First-principles data

MS1 predicts that Ta$_4$WCr (space group P4/mmm) has a density of electronic states g(E) within roughly 0.4 eV on either side of the Fermi level of 0.991 states/eV per atom.
PBEsol+SOC predicts that MgMnPt$_2$ (space group Pmmm) (+0.75% uniaxial strain along [110]) has a density of electronic states g(E) within roughly 0.4 eV on either side of the Fermi level of 0.378 states/eV per atom, a maximum local spin moment of 3.819 μ_B and a largest orbital moment magnitude on any atom of 0.041 μ_B.
GGA-PBEsol predicts that Co2TaSi2 (space group Fmmm) has a density of electronic states g(E) within roughly 0.4 eV on either side of the Fermi level of 0.553 states/eV per atom and a Γ-point frequency of the computational cell's topmost phonon branch of 577.5 cm-1.
r²SCAN+rVV10 predicts that CoRh$_3$Si$_8$ (space group Pm$\bar{3}$m) has a density of electronic states g(E) within roughly 0.4 eV on either side of the Fermi level of 0.295 states/eV per atom.
OFR2 predicts that SrNbO$_3$ (space group I4/mcm) has a density of electronic states g(E) within roughly 0.4 eV on either side of the Fermi level of 0.262 states/eV per atom.
r²SCAN+SOC gives Sc$_3$S$_4$ (space group C2/m) a density of electronic states g(E) within roughly 0.4 eV on either side of the Fermi level of 0.301 states/eV per atom.
r²SCAN gives Hf$_4$ZrTiN$_4$ (space group P2/m) a density of electronic states g(E) within roughly 0.4 eV on either side of the Fermi level of 0.409 states/eV per atom, a Γ-point frequency of the computational cell's topmost phonon branch of 553.8 cm-1 and a ΔH$_{mix}$ relative to Hf$_2$ZrN$_2$ (R$\bar{3}$m) and Hf$_2$TiN$_2$ (R$\bar{3}$m) of 11.20 meV atom⁻¹.
GGA-PBEsol gives W$_2$AgCuAl$_8$ (space group P312) a density of electronic states g(E) within roughly 0.4 eV on either side of the Fermi level of 0.500 states/eV per atom.
DFT-LDA predicts that Ag$_6$BiSb (space group Pmm2) has a density of electronic states g(E) within roughly 0.4 eV on either side of the Fermi level of 0.275 states/eV per atom and a ΔH$_{mix}$ relative to Ag$_3$Sb (Pmmn) and Ag$_3$Bi (Pmmn) of 5.590 meV atom⁻¹.
r²SCAN gives W$_8$Al$_3$Ga (space group Immm) (remark: doubtful: the average over energy may be far from the value at the Fermi level itself, and can even change the other way) a density of electronic states g(E) within roughly 0.4 eV on either side of the Fermi level of 0.602 states/eV per atom.
GGA-PBEsol predicts that HfZr$_4$TaN$_6$ (space group P3m1) has a density of electronic states g(E) within roughly 0.4 eV on either side of the Fermi level of 0.286 states/eV per atom, a modulus of rigidity (Hill average) of 168.2 GPa, a Young's modulus (Voigt–Reuss–Hill average) of 420.8 GPa, a C$_{11}$ of 532.6 GPa, a C$_{12}$ of 153.1 GPa and a C$_{13}$ of 150.1 GPa.
WC gives SrCdCu$_4$O$_6$ (space group Pmm2) (+3.6% biaxial strain in the (001) plane) a density of electronic states g(E) within roughly 0.4 eV on either side of the Fermi level of 0.332 states/eV per atom.
r²SCAN+SOC gives Ba$_4$AgAu$_3$Sb$_4$ (space group C2) a density of electronic states g(E) within roughly 0.4 eV on either side of the Fermi level of 0.184 states/eV per atom.
r²SCAN gives La$_2$RuAg (space group P2$_1$/m) a density of electronic states g(E) within roughly 0.4 eV on either side of the Fermi level of 0.575 states/eV per atom and a Γ-point frequency of the computational cell's topmost phonon branch of 145.4 cm-1.
r²SCAN predicts that TiZn5 (space group P2/m) has a density of electronic states g(E) within roughly 0.4 eV on either side of the Fermi level of 0.434 states/eV per atom.
AM05 predicts that Pb$_3$SiGe$_8$ (space group P1) has a density of electronic states g(E) within roughly 0.4 eV on either side of the Fermi level of 0.101 states/eV per atom.
BLYP predicts that TiNbRu$_2$ (space group C2/m) has a density of electronic states g(E) within roughly 0.4 eV on either side of the Fermi level of 1.201 states/eV per atom.
HSE predicts that TaNb$_2$Mo$_2$Rh (space group I4mm) (at 8 GPa) has a density of electronic states g(E) within roughly 0.4 eV on either side of the Fermi level of 0.458 states/eV per atom.
DFT-LDA predicts that Sn$_3$ZrS$_7$Te (space group P3m1) has a density of electronic states g(E) within roughly 0.4 eV on either side of the Fermi level of 0.156 states/eV per atom.
HSE gives SrCa3Rh4Sn4 (space group I4mm) a density of electronic states g(E) within roughly 0.4 eV on either side of the Fermi level of 0.480 states/eV per atom and a ΔH$_{mix}$ relative to SrRhSn (P4/nmm) and CaRhSn (P4/nmm) of 4.188 meV atom⁻¹.
LDA (VWN) predicts that Pt$_4$SiGe (space group Imma) has a density of electronic states g(E) within roughly 0.4 eV on either side of the Fermi level of 0.249 states/eV per atom.
r²SCAN predicts that Nb$_4$Ni$_4$SiGe$_3$ (space group I4mm) (-0.75% uniaxial strain along [110]) has a density of electronic states g(E) within roughly 0.4 eV on either side of the Fermi level of 0.691 states/eV per atom, a strain-induced change in total energy of 0.397 meV atom⁻¹ and a uniaxial stress σ (positive in tension) of -1.371 GPa.
vdW-DF gives ZrNi$_2$B$_2$ (space group I4/mmm) a density of electronic states g(E) within roughly 0.4 eV on either side of the Fermi level of 0.579 states/eV per atom.
TM predicts that Ta$_3$P$_5$ (space group Cmcm) (-1.5% biaxial strain in the (010) plane) has a density of electronic states g(E) within roughly 0.4 eV on either side of the Fermi level of 0.542 states/eV per atom, a strain-induced change in total energy of 4.225 meV atom⁻¹ and a half-trace of the in-plane stress tensor (compression negative) of -2.674 GPa.